DFT results

1. ordered Sc0.6Ga0.2Al0.2N (Cm, no. 8): PBEsol calculated largest energy gap near the Fermi level 0.591 eV, calculated HOMO-LUMO gap 0.591 eV
2. ordered Cs0.5K0.5Cl (P4/mmm, no. 123): LDA (remark: doubtful: the cell and its end members may not have kept one structure) formation energy referenced to the Pm-3m phases of CsCl and KCl 40.78 meV per atom
3. GeSi11 (P3m1), In substituting for Ge, 1 in 4: B3LYP (remark: doubtful) cell spin magnetic moment 0.000 μB, largest on-site spin moment 0.000 μB
4. C15 ZrV2 (Fd-3m, no. 227), neutral antisite vanadium on the Zr sublattice, vanadium-rich, 24 atoms/cell: rSCAN (remark: doubtful: it includes the strain energy of another functional's geometry) formation enthalpy 0.60 eV